We ran HSEsol on Mg11InSe8S4 [P1] and found that its calculated fundamental gap including spin–orbit effects is 1.37 eV and its formation energy with respect to competing phases is 83 meV per atom.